An ordered monolayer of the carboxylic acid C5H10O2 (R-COOH → RCOO* + ½ H2, R = butyl) on (100) face of bare copper (4.51 × 10¹⁴ molecules/cm², 2 per cell) was studied in r2SCAN+rVV10 on rev-vdW-DF2 geometries (remark: not checked against measurements), where its reaction energy per molecule relative to the uncoated surface and gas-phase molecules (negative = favorable) equals -1.46 eV and its substrate work function before coating equals 4.65 eV.
Within r2SCAN+rVV10, MoCl5 adsorbed on a full inhibitor layer of acetic acid (bound by AcOH → C2H3O2* + ½ H2; 7.2 per nm²) on bare platinum(111) (1.67 nm² supercell) (remark: the adsorbed precursor is ionized, so this holds only at about one per cell) is found to have a shortest distance from the molecule's Cl to an inhibitor's H of 2.67 angstrom, a Mo height of the precursor above the pristine layer's top heavy atom of 3.5 angstrom and a Q_Bader(adsorbate) of -0.72 e.